First-principles data

Crystal  System  Theory  Remark  Result
a 2-atom Ir cluster on α-cristobalite SiO2(101) with 4.9 single silanols per nm²  lowest heaped or upright form  r²SCAN+rVV10  -  closest Ir···Ir contact within the cluster 2.24 Å; shortest bond length to surface O 2.18 Å; Bader charge transfer from the cluster to the support (positive when the cluster loses electrons) 0.07 e; Σm_Hirshfeld over the cluster atoms (spin only) 3.9 μB; energy to detach the cluster from the support with its shape held frozen (positive if bound) 1.63 eV
supported Ir_5 cluster on bare NiAl(110)  most favorable lying-down configuration  r²SCAN+rVV10  -  closest Ir···Ir contact within the cluster 2.53 Å; shortest bond length to surface Al 2.37 Å; Bader charge transfer from the cluster to the support (positive when the cluster loses electrons) -4.37 e; Σm_Hirshfeld over the cluster atoms (spin only) 2.3 μB; energy to detach the cluster from the support with its shape held frozen (positive if bound) 15.36 eV
Ir_6 cluster supported on a MoS2 monolayer  most favorable lying-down configuration  r²SCAN+rVV10  -  closest Ir···Ir contact within the cluster 2.44 Å; shortest bond length to surface S 2.14 Å; Bader charge transfer from the cluster to the support (positive when the cluster loses electrons) 0.27 e; Σm_Hirshfeld over the cluster atoms (spin only) 1.2 μB; energy to detach the cluster from the support with its shape held frozen (positive if bound) 6.63 eV
a 5-atom Ir cluster on Cu(111)  lowest heaped or upright form  r²SCAN+rVV10  -  closest Ir···Ir contact within the cluster 2.43 Å; shortest bond length to surface Cu 2.50 Å; Bader charge transfer from the cluster to the support (positive when the cluster loses electrons) -0.62 e; Σm_Hirshfeld over the cluster atoms (spin only) 3.7 μB; energy to detach the cluster from the support with its shape held frozen (positive if bound) 10.36 eV
Ir ad-cluster of 3 atoms on Al(111)  lowest-energy isomer located, incl. any surface reaction  r²SCAN+rVV10  may include a change of the surface itself; it reacts with the surface, and a lower structure may well be missing  closest Ir···Ir contact within the cluster 3.18 Å; shortest bond length to surface Al 2.35 Å; Σm_Hirshfeld over the cluster atoms (spin only) 0.0 μB; energy to detach the cluster from the support with its shape held frozen (positive if bound) 23.00 eV
Ir_2 cluster supported on a WSe2 monolayer  lowest in energy among the heaped or upright isomers  r²SCAN+rVV10  its magnetic state differs between methods  closest Ir···Ir contact within the cluster 2.29 Å; shortest bond length to surface Se 2.42 Å; Bader charge transfer from the cluster to the support (positive when the cluster loses electrons) -0.11 e; Σm_Hirshfeld over the cluster atoms (spin only) 3.2 μB; energy to detach the cluster from the support with its shape held frozen (positive if bound) 2.42 eV
supported Ir_3 cluster on bare AlN(10-10)  most favorable lying-down configuration  r²SCAN+rVV10  -  closest Ir···Ir contact within the cluster 2.40 Å; shortest bond length to surface N 2.03 Å; Bader charge transfer from the cluster to the support (positive when the cluster loses electrons) -1.06 e; Σm_Hirshfeld over the cluster atoms (spin only) 2.6 μB; energy to detach the cluster from the support with its shape held frozen (positive if bound) 8.71 eV
Ir_5 cluster on the clean α-MoO3(010) surface  lowest in energy among the heaped or upright isomers  r²SCAN+rVV10  -  closest Ir···Ir contact within the cluster 2.36 Å; shortest bond length to surface O 1.86 Å; Bader charge transfer from the cluster to the support (positive when the cluster loses electrons) 1.47 e; Σm_Hirshfeld over the cluster atoms (spin only) 1.0 μB; energy to detach the cluster from the support with its shape held frozen (positive if bound) 7.48 eV
supported cluster of 3 iridium atoms on bare β-Mo2N(001)  lowest in energy among the heaped or upright isomers  DFT-PBEsol  -  closest Ir···Ir contact within the cluster 2.36 Å; shortest bond length to surface Mo 2.42 Å; Bader charge transfer from the cluster to the support (positive when the cluster loses electrons) -1.44 e; Σm_Hirshfeld over the cluster atoms (spin only) 0.0 μB; energy to detach the cluster from the support with its shape held frozen (positive if bound) 12.21 eV
a 2-atom Ir cluster on bare TaC(100)  lowest flat-lying form  r²SCAN+rVV10  -  closest Ir···Ir contact within the cluster 2.59 Å; shortest bond length to surface C 1.89 Å; Bader charge transfer from the cluster to the support (positive when the cluster loses electrons) -1.11 e; Σm_Hirshfeld over the cluster atoms (spin only) 0.0 μB; energy to detach the cluster from the support with its shape held frozen (positive if bound) 9.24 eV
Ir_n (n = 3) on O-precovered Mo(110) (½ ML O in threefold hollows, 2×1 periodicity)  lowest-energy isomer located, incl. any surface reaction  r²SCAN+rVV10  may include a change of the surface itself; it reacts with the surface, and a lower structure may well be missing  closest Ir···Ir contact within the cluster 2.71 Å; shortest bond length to surface Mo 2.42 Å; Bader charge transfer from the cluster to the support (positive when the cluster loses electrons) -2.07 e; Σm_Hirshfeld over the cluster atoms (spin only) 0.0 μB; energy to detach the cluster from the support with its shape held frozen (positive if bound) 15.02 eV
a 6-atom Ir cluster on bare TiC(100)  lowest flat-lying form  r²SCAN+rVV10  -  closest Ir···Ir contact within the cluster 2.47 Å; shortest bond length to surface C 1.95 Å; Bader charge transfer from the cluster to the support (positive when the cluster loses electrons) -1.01 e; Σm_Hirshfeld over the cluster atoms (spin only) 0.0 μB; energy to detach the cluster from the support with its shape held frozen (positive if bound) 16.34 eV